Computed values

Within DFT-r2SCAN, tetragonal GaBN2 (space group #115) (remark: doubtful: the cell and its end members may not have kept one structure) is found to have a mixing energy relative to GaN and BN in the F-43m structure of 348.9 meV per atom.